A two-dimensional structure of HfZr2S3Se3 (R3) (3-layer) was studied in rev-vdW-DF2 (remark: doubtful), where its electron affinity equals 5.38 eV.
Within hybrid DFT (HSE06), CsZnAs (P-6m2) is found to have a cell volume per atom of 31.2 Å³ per atom.
Within optPBE-vdW, Na2ZnFeF6 (Amm2) is found to have a total magnetic moment per atom of 0.40 Bohr magnetons per atom.
a (110)-oriented Hf2Nb2Zn surface (I4/mmm) (thickness t = 9.4 Å) was studied in DFT (PBEsol), where its surface energy equals 2.04 J/m².
In experiments on undoped TlBr (Pm-3m), the band gap is 2.7 eV. Within hybrid DFT (HSE06), zinc replacing thallium in TlBr (P63/mmc) (sublattice concentration 1/18) is found to have a calculated maximum bandgap in the neighbourhood of the Fermi energy of 1.459 eV, a calculated highest occupied to lowest unoccupied eigenvalue gap of 0.957 eV, a net magnetic moment of the simulation cell (spin only) of 1 μ_B and a largest local magnetic moment (spin contribution) of 0.190 μ_B.
P substituting for S (site 4 of 4) in TaWV2S8 (P-6m2) (1 in 24) was studied in DFT-LDA (remark: doubtful: it includes the strain energy of another functional's geometry), where its energy of substitution equals 2.07 eV.
Within DFT (r2SCAN), NbAsTe (C2/m) is found to have a cell volume per atom of 21.3 Å³ per atom.
a (100)-oriented MgAuZn2 surface (I-4m2) (thickness t = 6.1 Å) was studied in rev-vdW-DF2 (remark: doubtful), where its workfunction equals 4.25 eV.
Ti3V2N4 (C2/m) was studied in PET-OMat-S (machine-learned potential), where its cell volume per atom equals 10.2 Å³ per atom.
Within DFT-LDA, ScGe3 (P63/mmc) is found to have a mean density of states in a window of roughly ±0.4 eV centred on EF of 0.471 states/eV per atom.
A neutral oxygen monovacancy (site 3 of 3) in ScGeNbO6 (P42nm) (relative to the pure elements, supercell of 36 atoms) was studied in SevenNet-l3i5 (machine-learned potential), where its defect formation energy equals 4.48 eV.
A two-dimensional structure of HfVS2Se2 (Cm) (1-layer) was studied in optPBE-vdW (remark: doubtful: it includes the strain energy of another functional's geometry), where its formation energy per atom equals -1.08 eV/atom.
a (11-20)-oriented YHfPt4Ga2 surface (P-6m2) (thickness t = 6.4 Å) was studied in DFT (PBEsol), where its workfunction equals 4.25 eV.
a (100)-oriented ordered CdSn0.5Si0.5P2 surface (I-4) (thickness t = 5.8 Å) was studied in hybrid DFT (HSE06), where its calculated band gap equals 1.43 eV.
Within r²SCAN+rVV10, Ni5GeS2 (I4/mmm) is found to have a cell volume per atom of 13.3 Å³ per atom.
As measured, SnS2 (P-3m1) has a band gap of 2.1 eV (n-type). Within r²SCAN+D3(BJ), SnS2 (R-3m) is found to have a calculated maximum bandgap in the neighbourhood of the Fermi energy of 1.705 eV and a calculated highest occupied to lowest unoccupied eigenvalue gap of 1.705 eV.